Computed values

PBEsol ΔSCF on r2SCAN+rVV10 geometries gives a surface Zr atom (bonded to 6 O, and to F of the adsorbate; 1.6 Å below the adsorbate-free surface's top heavy atom) beside reacted CF3COOH (split into C2F3O2 (on Zr) and H (on O)) on hydroxylated monoclinic ZrO2(-111), with 4.5 bridging OH per nm² (coverage 0.75 per nm²) (remark: its lab check passed, but had no case like this; other products may be lower; less sure for a transition metal in a compound) an E_B(Zr 3d5/2) − E_B(substrate Zr 3d5/2) of -0.22 eV.